Calculations on lithiotantite (Ta3LiO8) (temperature: 300, mass of: Li, mass: 23.0) with Boltzmann equation in r2SCAN, with Li's mass set to 23 yield a share of the lattice thermal conductivity that is tunnelling between modes at 300 K by the Boltzmann equation in r2SCAN, with one element's mass changed of 20.70 %, a share of the heat-carrying phonons' scattering that is by four-phonon collisions at 300 K by the Boltzmann equation in r2SCAN, with one element's mass changed of 7.6 %, a free path beyond which half of the heat is carried at 300 K by the Boltzmann equation in r2SCAN, with one element's mass changed of 27.2 nm, a lattice thermal conductivity along a at 300 K by the Boltzmann equation in r2SCAN, with one element's mass changed of 2.57 W/(m K), a lattice thermal conductivity along b at 300 K by the Boltzmann equation in r2SCAN, with one element's mass changed of 3.39 W/(m K) and a lattice thermal conductivity along c at 300 K by the Boltzmann equation in r2SCAN, with one element's mass changed of 2.63 W/(m K).

With r2SCAN+rVV10, we obtain for HgLaCsTe3 (space group Cmcm) a magnetic moment of 0.00 μB/atom.

With r2SCAN, we obtain for BaZnSb2 (space group I4/mmm) a bulk modulus of 41 GPa.

Calculations on AlSmH6 (space group R-3m) with HSE06+D3 yield a volume of 8.5 Å³/atom.

With r2SCAN, we obtain for the (110) MoNb2Hf surface (space group Fm-3m) a surface energy of 2.12 J/m2.

Calculations on MnFe5Co6 (space group Immm) with PBEsol yield a mean spin polarisation of a current that phonons alone scatter of 91 %, a largest spin polarisation along any direction of a current that phonons alone scatter of 92 %, a size of the mean spin polarisation of a current that phonons alone scatter of 91 % and a phonon-limited resistivity at 300 K along the best direction of 3.39 μΩ cm.

Calculations on In2MgN2 (space group R-3m) with HSE06 yield a birefringence at 248 nm on HSE06's bands of 0.494 and a refractive index at 248 nm on HSE06's bands of 2.66.

With r2SCAN+U, we obtain for Lu3CuO6 (space group P-1) a shear modulus of 76 GPa and a Young's modulus of 197 GPa.

With HSE06, we obtain for ZrPbO4 (space group P2/c) (temperature: 300) a lattice thermal conductivity along c at 300 K by the Boltzmann equation in HSE06 of 11.34 W/(m K).

With r2SCAN+rVV10, we obtain for AlSr3As3 (space group Cmce) a lattice thermal conductivity in its best direction at 300 K by the Boltzmann equation in r2SCAN of 2.09 W/(m K).

With phonons alone in r2SCAN, at 300 K, we obtain for Sc5SiS4 (space group I4/m) a mean free path of electrons at 300 K in r2SCAN, with any correction for spin-orbit coupling of 6.4 nm and a phonon-limited resistivity at 300 K of 22.19 μΩ cm.

Calculations on the (21-31) AlZr6O surface (space group R-3) with r2SCAN yield a work function of 4.09 eV.

With r2SCAN, we obtain for Zn2CoCe (space group Cmcm) a density of 8.24 g/cm³, an energy above competing phases of 192 meV/atom, a cohesive energy of 3.06 eV/atom and a states at Fermi level of 0.85 per eV per atom.

Calculations on GeSe2O8 (space group C2/c) with r2SCAN+rVV10 yield a formation energy of -0.81 eV/atom.

With HSE06, we obtain for SnInCuSe4 (space group Imma) a theoretical band gap of 0.49 eV. Experimentally, SnInCuSe4 (tetragonal) has a band gap of 0.71 eV.

With r2SCAN, we obtain for Ta3S4 (space group P63/m) a spin polarisation of the current, negative for the minority spin of 0.00 %, a lowest plasma frequency of any direction of 0.80 eV, a highest plasma frequency of any direction of 3.16 eV, a resistivity times mean free path of 40.9 10⁻¹⁶ Ω m², a resistivity times mean free path, along the best axis of 16.7 10⁻¹⁶ Ω m² and a resistivity times mean free path, along the worst axis of 149.4 10⁻¹⁶ Ω m².

Calculations on B2 RhSm with phonons alone in r2SCAN, at 300 K yield a mean free path of electrons at 300 K in r2SCAN of 14.5 nm.

With r2SCAN+rVV10, we obtain for the (001) surface of AgMg2InSe4 (space group Cm) a surface energy of 0.53 J/m2.

Calculations on CoTi3N (space group Cmcm) with r2SCAN yield a ratio of the second-greatest to the greatest of the three principal plasma energies of 0.59, a share of sunlight that a flat surface absorbs of 44 %, a transmittance of daylight through a film 200 nm thick of 0.00 %, a plasmonic quality −ε1/ε2 at 555 nm of 0.00, a reflectance at 555 nm of 51 % and a contrast of the reflectance between polarisations at 555 nm of 4 points.

With HSE06, we obtain for LiBa4CuO4(CO3)2 (space group I-42m) a theoretical least direct gap of 3.46 eV, a density of 5.26 g/cm³ and an energy above competing phases of -8 meV/atom.

Calculations on the (0001) Sc2O2S surface (space group P6_3/mmc) with r2SCAN+rVV10 yield a surface energy of 1.16 J/m2.

With HSE06+D3, we obtain for As4Se3 (space group Pnma) a theoretical least direct gap of 1.76 eV, a density of 4.96 g/cm³ and an energy above competing phases of 55 meV/atom.

With Meep, on r2SCAN with the gap of HSE06, we obtain for Ga4Mg3O9 (space group Cmm2) a wire-grid extinction ratio at 193 nm of 7.9 dB and a wire-grid transmittance at 193 nm of 60 %.

Calculations on InAg6Mg3 (space group P2_1/m) with r2SCAN, from the Fermi surface yield a mean plasma frequency of 6.74 eV.